{"compound": "rhombohedral Sb2Te3", "space_group": "R-3m", "system": "interstitial Si", "method": "DD-RSH-CAM", "nearest-neighbor Si-Te distance (charge state +2) [Å]": 2.54}
{"compound": "2H-molybdenum ditelluride", "space_group": "P63/mmc, hexagonal", "system": "Si_{Mo}", "method": "r²SCAN+rVV10", "remark": "this charge state isn't settled", "nearest-neighbor Si-Te distance (charge state +1) [Å]": 2.61, "Si displacement from the ideal lattice site, charge state +1 [Å]": 1.16}